Calculated properties

MACE-MPA-0 (machine-learned potential) run on FeNiRh4S8 (F-43m) finished: Voigt–Reuss–Hill shear modulus = 43.17 GPa, VRH Young's modulus = 112.6 GPa, max. Γ phonon freq. (computed cell) = 329.1 1/cm, ΔE_mix vs. Fd-3m FeRh2S4 and Fd-3m NiRh2S4 = 1.029 meV atom⁻¹, Poisson's ratio (Voigt–Reuss–Hill average) = 0.304, polycrystalline P-wave velocity = 5.196 km s⁻¹
r²SCAN run on MoAl5 (P6322), Li substituting for Al (site 2 of 3), 10% Li finished: a = 4.878 Å, c lattice constant = 8.775 Å, average distance from the impurity site to the 12 nearest atoms = 2.759 Å, lattice volume change on a per-atom basis = -0.408 %
HSE run on NaCl-type CaTe (remark: doubtful: the differences between the cells may be largely numerical noise or rounding) finished: stiffness matrix element C11 = 88.16 GPa, stiffness matrix element C12 = 14.84 GPa
r²SCAN run on CrHfCN (Cm), Mn_Cr, substituted fraction x = 1/8 finished: energy of substitution = 0.74 eV
OFR2 run on Y2Sc6O (Fm-3m), F_O, substituted fraction x = 1/4 finished: density of states N(E) averaged over approximately EF ± 0.4 eV = 1.488 states/eV per atom
r²SCAN run on (10-11)-oriented Ca5Pb3 surface (P6_3/mcm), 13.0 Å thick film finished: calculated energy band gap = 0.00 eV
r²SCAN run on Hf2ZrTaSi2 (Fmm2) finished: density of states N(E) averaged over approximately EF ± 0.4 eV = 0.404 states/eV per atom
HSE run on In3P2As (Pmn21), (100) surface, 6.3 Å film finished: calculated energy band gap = 1.18 eV
mTASK run on U3O8 (P-62m), Hf_U, Hf doping level: 16.7% finished: total spin moment ms of the cell = 2.002 μ_B, largest local magnetic moment (spin contribution) = 0.718 μ_B
HSE run on Sc4ZrO (P-1), v_Sc^{0} (14-fold site), 36-atom host supercell, chemical potentials taken from the elemental phases (remark: doubtful: it includes the strain energy of another functional's geometry) finished: formation energy = 2.15 eV
GGA-PBEsol run on (1 0 0)-oriented Mg3S2Se surface (Immm), 9.3 Å thick film finished: E_vac − E_CBM = 3.72 eV
optB88-vdW run on NbW3S4Te4 (Pm) finished: density of states N(E) averaged over approximately EF ± 0.4 eV = 0.401 states/eV per atom
r²SCAN+rVV10 run on W4ReMo3Sn4 (Amm2) finished: heat of formation = 0.04 eV atom⁻¹
HSE run on (1 1 0)-oriented MnGa2O4 surface (C2/m), 11.5 Å thick film (remark: not the ground state) finished: surface energy = 0.93 J/m^2
rMS-RPBEl run on Ta4WSe10, Nb substituting for Ta (site 4 of 4) in a sheet, 1 in 8 (remark: doubtful: it includes the strain energy of another functional's geometry) finished: energy of substitution = -0.21 eV
r²SCAN run on Na2LaSbTe4 (P2/m), S substituting for Te (next to 1 La, 3 Na and 2 Sb), 1 in 16 finished: a = 7.830 Å, b lattice parameter = 4.507 Å, c lattice constant = 7.875 Å, average distance from the impurity site to the 6 nearest atoms = 2.999 Å, lattice volume change on a per-atom basis = -1.533 %
PET-OMat-S (machine-learned potential) run on La8Ge3AsTe4 (R-3m), neutral Te vacancy (site 2 of 2), 32-atom cell, from the pure elements finished: formation energy = 3.71 eV
r²SCAN run on KNaGeO3 (Pna2_1), v_O^{0} (site 2 of 3), 48 atoms/cell finished: mean radial shift ⟨Δr⟩ of the defect's first neighbours (negative if inward) = -0.200 Å, largest atomic shift in the host crystal = 0.206 Å
SevenNet-l3i5 (machine-learned potential) run on KAgCl3 (C2/c) (remark: doubtful: it relaxed to a cell whose proportions differ from the given one's by over 8%) finished: Voigt–Reuss–Hill shear modulus = 3.56 GPa, VRH Young's modulus = 9.44 GPa, Poisson's ratio (Voigt–Reuss–Hill average) = 0.328, polycrystalline P-wave velocity = 2.307 km s⁻¹, shear sound speed (polycrystalline) = 1.168 km s⁻¹, elastic Debye temperature θD = 122.4 K
BEEF-vdW run on Ca3Mn6S2I16 (P1), pair in the far arrangement finished: total spin moment ms of the cell = 28 μ_B, largest local magnetic moment (spin contribution) = 4.377 μ_B
HSE run on (1 0 0)-oriented Cs3AuGe4 surface (Pmmn), 10.7 Å thick film finished: calculated energy band gap = 0.56 eV
r²SCAN run on SrCa2Au3 (P4/mmm), (101) surface, 10.3 Å film finished: surface energy = 0.83 J/m^2
DFT-LDA run on ZrSn3S7Te (P3m1), v_S^{0} (site 3 of 7), 36 atoms/cell finished: density of states N(E) averaged over approximately EF ± 0.4 eV = 0.194 states/eV per atom
vdW-DF3-opt2 run on (0 0 1)-oriented Sc2Ge surface (P4/nmm), 7.4 Å thick film finished: density of states N(E) averaged over approximately EF ± 0.2 eV = 0.487 states/eV per atom
GGA-PBEsol run on IrAl3 (P6_3/mmc), In_Al (3-fold site), In doping level: 4.17% finished: density of states N(E) averaged over approximately EF ± 0.4 eV = 0.231 states/eV per atom
PET-OMAD-S (machine-learned potential) run on Ta2CSeTe (P3m1), N_C, substituted fraction x = 1/7 (remark: doubtful: it includes the strain energy of another functional's geometry) finished: energy of substitution = -0.68 eV
GGA-PBEsol run on (0 0 1)-oriented Ca2PN3 surface (Cmce), 16.8 Å thick film finished: E_vac − E_VBM = 4.25 eV
PET-MAD-S 1.6 (machine-learned potential) run on MgRh4ZnGa2 (P4/mmm), Rh_Zn^{0}, 32-atom host supercell, chemical potentials taken from the elemental phases finished: formation energy = 2.01 eV
HSE run on (1 0 1)-oriented SrGa6 surface (P4/nbm), 7.2 Å thick film (remark: doubtful: it includes the strain energy of another functional's geometry) finished: surface energy = 0.81 J/m^2
PET-OMat-S (machine-learned potential) run on Pt2In3Ga (Pn-3m) finished: shear sound speed (polycrystalline) = 1.444 km s⁻¹, elastic Debye temperature θD = 174.4 K
HSE run on (0 1 0)-oriented Ca2CrNbO6 surface (P2_1/c), 11.0 Å thick film (remark: not the ground state) finished: E_vac − E_VBM = 5.94 eV
optB86b-vdW run on La2Pd6Al (R-3m), (10-11) surface, 9.6 Å film (remark: doubtful: it includes the strain energy of another functional's geometry) finished: surface energy = 1.34 J/m^2